1. SnHgCe (P63mc): SevenNet-l3i5 (machine-learned potential) formation energy from the elements -0.4 eV/atom
2. FeCo2 (I4/mmm): PBE average DOS within approximately ±0.2 eV of the Fermi level 0.790 states/eV per atom, average Fermi velocity 3.749 10⁵ m/s, spin polarization near E_F -55.35 %, maximum atom-resolved spin moment 2.577 μB, Drude ħω_p (rms average over x, y and z) 6.247 eV, basal-plane Drude plasma energy ħω_p 6.532 eV
3. CoBa2Si2O7 (P-421m), +4.5% shear, axes [110] and [001]: PBE maximum atom-resolved spin moment 2.697 μB
4. MnFePtNi (Pmmm), +2.25% shear strain between [100] and [010]: LDA average DOS within approximately ±0.4 eV of the Fermi level 1.125 states/eV per atom, maximum atom-resolved spin moment 2.680 μB, strain energy per atom 3.151 meV per atom, shear stress component 3.837 GPa